compound  space group  system  functional  result
AuSb  No. 225  neutral point defect V(Sb), 32-site supercell  GGA-PBEsol  mean outward shift of the defect site's first shell of neighbours -0.029 Å; largest shift of a host atom 0.056 Å
Y4As2PSb  No. 65  -  PET-MAD-S 1.6 (machine-learned potential)  transverse speed of sound in a polycrystal 3.034 km/s; elastic Debye temperature 339.8 K
Ca3MgO4  No. 47  point defect F(O) (site 2 of 3), site fraction 1/16  r²SCAN  lattice constant a 3.271 Å; lattice constant b 4.728 Å; lattice constant c 6.616 Å; mean distance from the doped site to its 6 nearest neighbours 2.422 Å; change in volume per atom 0.331 %
HfTi2Ge2  No. 127  neutral point defect C(i), 30-site supercell  r2SCAN+SOC  density of states within about 0.4 eV of the Fermi level 0.587 states/eV per atom
(010) FeAuSb4 surface  No. 14  film thickness 12.8 Å  HSE06  net moment 0.31 μB/atom
ZrTiPt2Si2  Pmc21  -  LDA (VWN)  density of states within about 0.4 eV of the Fermi level 0.394 states/eV per atom
MgIrP  No. 14  point defect Fe(Ir), site fraction 1/8  r²SCAN  lattice constant a 5.319 Å; lattice constant b 5.167 Å; lattice constant c 7.401 Å; mean distance from the doped site to its 3 nearest neighbours 2.158 Å; change in volume per atom -1.642 %
(110) Heusler NbNi2Ga surface  No. 225  film thickness 8.4 Å  GGA-PBEsol  work function 4.38 eV
Cu8Ti2Pt  No. 12  -  optPBE-vdW  density of states within about 0.4 eV of the Fermi level 0.645 states/eV per atom; spin polarisation near the Fermi level 3.68 %; largest spin moment on one atom 0.301 μB
AgVF6  No. 132  neutral vanadium antisite on the silver site, 32-site supercell  r²SCAN  mean outward shift of the defect site's first shell of neighbours -0.486 Å; largest shift of a host atom 0.486 Å
KNaSr2Br6  No. 146  neutral point defect V(Br) (site 2 of 2), 30-site supercell  r²SCAN  net spin moment of the cell 1 μB; largest spin moment on one atom 0.059 μB
Ca2Cu3Ga  No. 194  neutral point defect Ca(Ga), 36-atom supercell, elemental reference states  r2SCAN+SOC  defect formation energy 2.90 eV